According to DFT-r2SCAN, the (10-10) surface of Lu3Y3MoSb2 [P-62m] has a work function of 2.8 eV.
According to DFT-r2SCAN, the (111) facet of ScGa₃Al₂ [P4̄m2] has a work function of 4.0 eV.
At the DFT-r2SCAN level, ZnIn₄As₄Te [Cc] shows a shear modulus of 27 GPa and a Young's modulus of 68 GPa.
At the r2SCAN+rVV10 level, Ta2WMo2O14 [P-1] shows a volume of 14 Å³ per atom.
At the DFT-r2SCAN level, Na₃Er₂IrS₆ [C2/m] shows a shear modulus of 31 GPa and a Young's modulus of 77 GPa.
At the DFT-r2SCAN level, the (110) facet of ScCoRhGa [F4̄3m] shows a surface energy of 1.8 J/m².
At the DFT-HSE06 level, Be₂SnSiAs₄ [I4̄] shows a theoretical least direct gap of 1.69 eV.
According to r2SCAN+rVV10, the (201) facet of Hf₂Zr₄AgHg [Pmmm] has a surface energy of 2.2 J/m².